1. triclinic Ta2HfNbC2 [#2]: SevenNet-l3i5 (machine-learned potential) B_0 216 GPa
2. orthorhombic Zr2Ni2Ga [#65]: HSE06 electronic density of states near the Fermi level (within about 0.2 eV) 0.596 states/eV per atom
3. orthorhombic CaZnSSe [#25]: GW (G0W0@HSE06) theoretical lowest direct bandgap 3.507 eV
4. cubic ZrAgSn [#216]: PBEsol theoretical electronic band gap 0.00 eV
5. tetragonal InTaO4 [#88], fixed BiTaO4 cell: HSE06 theoretical lowest direct bandgap 3.991 eV
6. tetragonal HfTi2Pt4Bi4 [#121], fixed HfTi2Pt4Sb4 cell: HSE06 theoretical lowest direct bandgap 1.593 eV
7. rhombohedral Ag2Zn3Al3 [#155]: HSE06 theoretical electronic band gap 0.00 eV
8. Ca2AlNO2 [Cmc21]: PBEsol G_VRH 30.92 GPa, polycrystalline Young's modulus (Hill) 84.75 GPa, isotropic Poisson ratio (VRH) 0.370, longitudinal sound speed in the polycrystalline material 7.167 km s⁻¹, isotropic aggregate V_S 3.251 km s⁻¹
9. monoclinic ZrTaSi2 [#11]: LDA electronic density of states near the Fermi level (within about 0.2 eV) 0.453 states/eV per atom
10. tetragonal Nb5In [#123], (001) in-plane biaxial strain of +3.6%: optB88-vdW atomic volume 19.4 Å³ per atom
11. tetragonal TiIrRhAl [#119]: vdW-DF3-opt2 electronic density of states near the Fermi level (within about 0.2 eV) 0.277 states/eV per atom, mean magnitude of the group velocity on the Fermi surface 6.046 10⁵ m/s
12. tetragonal ScGaAlN3 [#107], (110) in-plane biaxial strain of +1.5%: HSE06 lattice parameter along the a axis 3.056 angstrom, c-axis length 12.80 angstrom, mass density 5.106 g/cm^3, average nearest-neighbor distance ⟨d_NN⟩ 2.037 angstrom, shortest Sc–X distance (X in the first shell) 2.133 angstrom, longest Sc bond length in the first coordination shell 2.235 angstrom